Computed values

detailed balance with unit sticking on optB88-vdW//rev-vdW-DF2 predicts that RhCp(CO)2 adsorbed on Al/Rh-terminated RhAl(110) (remark: the same calculation in rev-vdW-DF2 missed its lab check on binding energies) has a log10(kd/s⁻¹) for desorption at 200 °C of -8.5, a log10(kd/s⁻¹) for desorption at 300 °C of -3.8 and a log10(kd/s⁻¹) for desorption at 400 °C of -0.5.
detailed balance with unit sticking on RPBE//rev-vdW-DF2 predicts that CO adsorbed on δ-Ni₂Si(100) (b < a < c setting) with Ni termination (remark: the same calculation in rev-vdW-DF2 missed its lab check on binding energies) has a log10(kd/s⁻¹) for desorption at 200 °C of 0.2, a log10(kd/s⁻¹) for desorption at 300 °C of 2.9 and a log10(kd/s⁻¹) for desorption at 400 °C of 4.7.
detailed balance with unit sticking on optB88-vdW//rev-vdW-DF2 predicts that Al(CH3)2Cl adsorbed on Al/Ni-terminated NiAl(110) (remark: the same calculation in rev-vdW-DF2 missed its lab check on binding energies) has a log10(kd/s⁻¹) for desorption at 200 °C of 5.1, a log10(kd/s⁻¹) for desorption at 300 °C of 7.2 and a log10(kd/s⁻¹) for desorption at 400 °C of 8.6.
detailed balance with unit sticking on optB88-vdW//rev-vdW-DF2 predicts that surface-bound Si₂Cl₆ on silicon-terminated TaSi₂(101̄2) (remark: the same calculation in rev-vdW-DF2 missed its lab check on binding energies) has a log10(kd/s⁻¹) for desorption at 200 °C of 10.6, a log10(kd/s⁻¹) for desorption at 300 °C of 11.6 and a log10(kd/s⁻¹) for desorption at 400 °C of 12.3.
detailed balance with unit sticking on r2SCAN+rVV10//rev-vdW-DF2 predicts that AlBr on Al-terminated gamma-TiAl(110) (remark: the same calculation in rev-vdW-DF2 missed its lab check on binding energies; the slab's lower magnetic state isn't used) has a log10(kd/s⁻¹) for desorption at 200 °C of -13.8, a log10(kd/s⁻¹) for desorption at 300 °C of -8.7 and a log10(kd/s⁻¹) for desorption at 400 °C of -5.1.
detailed balance with unit sticking on r2SCAN+rVV10//rev-vdW-DF2 predicts that adsorbed HCHO on the Si-terminated (011) surface of MnP-type RhSi (axis convention b < a < c) (remark: the same calculation in rev-vdW-DF2 missed its lab check on binding energies) has a log10(kd/s⁻¹) for desorption at 200 °C of -1.6, a log10(kd/s⁻¹) for desorption at 300 °C of 1.7 and a log10(kd/s⁻¹) for desorption at 400 °C of 3.9.
detailed balance with unit sticking on r2SCAN+rVV10//rev-vdW-DF2 gives AlH2F adsorbed on Rh(111) (remark: the same calculation in rev-vdW-DF2 missed its lab check on binding energies; a bond is so stretched that an adsorbate may be little more than its pieces; the slab's lower magnetic state isn't used) a log10(kd/s⁻¹) for desorption at 200 °C of -26.8, a log10(kd/s⁻¹) for desorption at 300 °C of -19.3 and a log10(kd/s⁻¹) for desorption at 400 °C of -14.1.
detailed balance with unit sticking on r2SCAN+rVV10//rev-vdW-DF2 gives CH₃F(ads) on Si-terminated TiSi₂(111), C54 phase (remark: the same calculation in rev-vdW-DF2 missed its lab check on binding energies) a log10(kd/s⁻¹) for desorption at 200 °C of 12.2, a log10(kd/s⁻¹) for desorption at 300 °C of 12.4 and a log10(kd/s⁻¹) for desorption at 400 °C of 12.5.
detailed balance with unit sticking on optB88-vdW//rev-vdW-DF2 predicts that SiH₃N(C(CH₃)(NCH₃))(CH₃) adsorbed on Si-terminated CoSi₂(111) (remark: the same calculation in rev-vdW-DF2 missed its lab check on binding energies) has a log10(kd/s⁻¹) for desorption at 200 °C of 7.6, a log10(kd/s⁻¹) for desorption at 300 °C of 9.6 and a log10(kd/s⁻¹) for desorption at 400 °C of 11.0.
detailed balance with unit sticking on r2SCAN+rVV10//rev-vdW-DF2 predicts that surface-bound Al(CH₃)₂Br on aluminum-terminated Al₃Ti(110) (remark: the same calculation in rev-vdW-DF2 missed its lab check on binding energies; an adsorbate has partly split; some starts fell apart, so it may be short-lived) has a log10(kd/s⁻¹) for desorption at 200 °C of 5.0, a log10(kd/s⁻¹) for desorption at 300 °C of 7.1 and a log10(kd/s⁻¹) for desorption at 400 °C of 8.6.
detailed balance with unit sticking on RPBE//rev-vdW-DF2 gives SiCl₂I₂* on tetragonal MoSi₂(110) (Mo/Si termination) (remark: the same calculation in rev-vdW-DF2 missed its lab check on binding energies) a log10(kd/s⁻¹) for desorption at 200 °C of 5.8, a log10(kd/s⁻¹) for desorption at 300 °C of 7.7 and a log10(kd/s⁻¹) for desorption at 400 °C of 9.1.
detailed balance with unit sticking on r2SCAN+rVV10//rev-vdW-DF2 gives Al(Me-amd)I2 adsorbed on Al-terminated θ-CuAl2(001) (Me-amd: N,N'-dimethylacetamidinate) (remark: the same calculation in rev-vdW-DF2 missed its lab check on binding energies) a log10(kd/s⁻¹) for desorption at 200 °C of -2.3, a log10(kd/s⁻¹) for desorption at 300 °C of 1.9 and a log10(kd/s⁻¹) for desorption at 400 °C of 4.8.